First-principles data

r²SCAN+rVV10 predicts that the reaction F* + H* → HF(g) (recombinative desorption) at the two atoms of one dimer (Si-F and Ge-H) on (001)-oriented Si with an otherwise Cl-saturated 2×1 surface reconstruction (2.36 nm² cell) (remark: its k-points omit Γ, so the gap may be too wide) has a calculated gap of the thin slab with its surface states (before the step) of 1.84 eV, a calculated gap of the thin slab with its surface states (at the transition state) of 1.76 eV and a calculated gap of the thin slab with its surface states (after the step, with any gaseous product gone) of 1.22 eV.
HSE06 predicts that substitutional N on the O site near the interface of SiO<sub>2</sub> on the polar faces of GaN (2.0 Å into the amorphous SiO2 from interface 2, the N face, (000-1), of GaN against SiO2, at a site bonded to 1 Ga + 1 Si) (remark: one site in one model; shallow levels aren't counted) has a stable charge with the Fermi level at the VBM of GaN of 2 e and a stable charge with the Fermi level at the CBM of GaN of -1 e.
DD-PBE0 on HSE06 geometries gives the B<sub>Al</sub>–O<sub>N</sub> pair in wurtzite aluminum nitride in #186 (charge 0, spin 1/2, about Cs symmetry, nucleus: Al with 4 N at 1.89 to 1.92 Å, 3.11 Å from the atom with the most spin, mean of 2 alike) (remark: the isotropic part lacks core polarization) an isotropic ²⁷Al hyperfine coupling a of 22.6 MHz and an axial ²⁷Al hyperfine coupling b (A∥ = a + 2b) of 1.52 MHz.
ωB97M-V//ωB97X-D3(BJ) gives the gas-phase dissociative ionization e⁻ + InCl2(hmds) → InCl(hmds)⁺ + Cl + 2 e⁻ (hmds: bis(trimethylsilyl)amido) (remark: not checked against measurements) a thermochemical threshold energy at 0 K of 10.53 eV.
r²SCAN ΔSCF on r²SCAN+rVV10 geometries predicts that a C atom (bonded to 3 H and C) of intact adsorbed HexSH on amorphous Al<sub>2</sub>O<sub>3</sub> bearing 7.2 OH groups per square nanometer (coverage 0.45 per nm²) (remark: its lab check passed, but had no case like this; one small patch, and a learned potential made the glass; the surface is metastable, as it has a lower form) has a core-level C 1s binding energy (from the vacuum level of the adsorbate-free surface, calibrated to one measured line) of 289.41 eV.
r2SCAN gives C on O's site with added H near the interface of amorphous Al2O3 on amorphous InGaZn4O7 (1.9 Å into the amorphous InGaZn4O7 from interface 1) (remark: one site in one model; includes a wider rearrangement of the stack; an unsure charge correction; the passivant doesn't stay bonded at the defect; not checked against measurements) a binding energy (positive if bound) relative to a free H atom (Fermi level at the VBM of amorphous InGaZn4O7) of 3.67 eV, a binding energy (positive if bound) relative to a free H atom (Fermi level at mid-gap of amorphous InGaZn4O7) of 3.01 eV and a binding energy (positive if bound) relative to a free H atom (Fermi level at the CBM of amorphous InGaZn4O7) of 2.35 eV.
r2SCAN gives Pd substituting for Ni in amorphous Ni<sub>50</sub>Ta<sub>50</sub> (mean over sites) (remark: not checked against measurements; a learned potential made the glass; only 2 sites gave a value) a substitution energy (against bulk Pd and bulk Ni) of 0.22 eV.
PBE0-D3(BJ)/SMD//B3LYP-D4 predicts that aqueous Ge-Si scission with OH⁻ as the etching species (Ge(SiH<sub>3</sub>)(OH)<sub>2</sub>-SiH<sub>3</sub> cluster for SiGe) (4 further explicit waters, etchant at 1 mol/L, associative path) (remark: this method missed its lab check; ωB97M-V's barriers for Ge and SiGe are far above those from measured etch rates) has a Gibbs energy barrier at 25 °C (largest rise from the reactants or any minimum reached first) of 76.4 kJ/mol and a log10 of the Eyring rate per bond in s⁻¹ (25 °C, 1 mol/L of etchant) of -0.6.